Computed values

DFT (LDA) predicts that the (110) surface of L10 NiFe (P4/mmm) (5.2 Å film) has a vacuum work function of 4.72 eV.
Experimentally, Mg0.5Zn0.5O (alloy) has a band gap of 4.5 eV (film). PBE+D2 predicts that MgZnO2 (P-4m2) (under +2% of biaxial strain in the (001) plane) has a calculated max. energy gap near EF of 1.926 eV and a calculated HOMO-LUMO gap of 1.926 eV.
When MoS2 (P63/mmc) is measured, the electron affinity is 4 eV. DFT (PBE) gives a 2D form of 3R-MoS₂ (2 layers thick) (remark: doubtful) an E_vac − E_CBM of 4.06 eV.
MACE-MPA-0 (machine-learned potential) predicts that Ti3NbCN3 (R3m) has a single-crystal elastic constant C44 of 190.8 GPa.
rev-vdW-DF2 predicts that a 2D form of PbSiCSn (Pmm2) (2 layers thick) has a DOS within ~0.2 eV of EF of 0.274 states/eV per atom.
DFT (PBEsol) predicts that a neutral vacancy on the antimony sublattice (V_Sb) (next to 3 Se and 3 Te) in a sheet of Sb₂SeTe₂ (35 atoms per supercell) has a calculated max. energy gap near EF of 0.815 eV and a calculated HOMO-LUMO gap of 0.000 eV.
PET-OMAD-S (machine-learned potential) predicts that the Al₂CTe (112̄0) surface (R3m) (t_film = 5.4 Å) has a γ_surf of 0.74 J/m^2.
DFT (LDA) predicts that Sc₂S₂Se (I4̄m2) (remark: doubtful: the gap is so narrow that the bands may be inverted) has a harmonic average of the effective mass of holes over crystal directions of 1.121 m_0.
HSE06@PBE predicts that a film with its surfaces parallel to the (100) planes of ordered Sn₀.₅Si₀.₅O₂ (roughly 9 angstroms thick, using the ordered phase's crystallographic axes) has a calculated band gap Eg of 3.59 eV.
DFT (r2SCAN) predicts that a rhenium atom occupying a tungsten lattice site (Re_W) in D019 Ir₃W (substituted fraction x = 1/6) has a cell parameter a of 5.514 Å, a unit-cell parameter c of 4.402 Å, a mean dopant-site bond length (CN = 12) of 2.731 Å and a change in cell volume per atom of -0.231 %.
MACE-MPA-0 (machine-learned potential) predicts that Al₂Ta₃SiC₅ (P1) has an E_f of -0.05 eV per atom.
DFT (PBEsol) gives a tin atom occupying an aluminum lattice site (Sn_Al) in D019 Al₃Y (P6₃/mmc) (substituted fraction x = 1/18) a DOS within ~0.4 eV of EF of 0.296 states/eV per atom.